Simulation summary

With LDA (VWN), we obtain for NiPtAu2 in P-6m2 (on the lattice of PdPtAu2) a density of states within about 0.2 eV of the Fermi level of 0.996 states/eV per atom, a mean Fermi velocity of 3.504 10⁵ m/s, a spin polarisation near the Fermi level of -52.46 % and a largest spin moment on one atom of 0.445 μB.